Computed values

According to DFT-HSE06, a Si_{As} center in Sr2Cr3As2O2 (space group C2) (1/8 substitution) (remark: doubtful: it includes the strain energy of another functional's geometry) has an energy of substitution of 1.74 eV.
According to SevenNet-0 (machine-learned potential), an O_{N} center (site 2 of 6) in HfZrTi4N6 (space group P3m1) (1/24 substitution) has an energy of substitution of -1.28 eV.